Simulation summary

| Compound | Symmetry | Functional | Volume in a learned potential, at its own relaxed structure [Å³ per atom] | Formation energy in a learned potential, at its own relaxed structures [eV per atom] | Energy above rivals in a learned potential, at its own relaxed structures [meV per atom] |
|---|---|---|---|---|---|
| LaVP2 | I4/mcm | the learned potential PET-OMATPES, at its own relaxed structure and not DFT's | 21.17 | -0.947 | 409 |
| monoclinic Hf4B2O11 | C2/c | the learned potential PET-MAD, at its own relaxed structure and not DFT's | 10.99 | -3.407 | 46 |
| monoclinic ScAlSiO5 | C2/c | the learned potential PET-MAD, at its own relaxed structure and not DFT's | 10.97 | -3.360 | 45 |
| trigonal Ba7Ni2C12 | P-3 | the learned potential PET-OMATPES, at its own relaxed structure and not DFT's | 20.99 | -0.249 | -43 |
| triclinic BiSc2O5 | P1 | the learned potential PET-MAD, at its own relaxed structure and not DFT's | 13.02 | -2.751 | 84 |
| tetragonal SrBeC2O6 | I-42d | the learned potential PET-MAD, at its own relaxed structure and not DFT's | 11.31 | -2.212 | 57 |
| AuSi | P21/m | the learned potential PET-MAD, at its own relaxed structure and not DFT's | 21.28 | 0.196 | 198 |
| monoclinic LaV2Ag | P2_1/m | the learned potential PET-OMATPES, at its own relaxed structure and not DFT's | 21.20 | -0.100 | 39 |